ZnTi2Zr3, slab cut parallel to the (110) plane, roughly 9 angstroms thick by r2SCAN → calculated band-gap energy 0.00 eV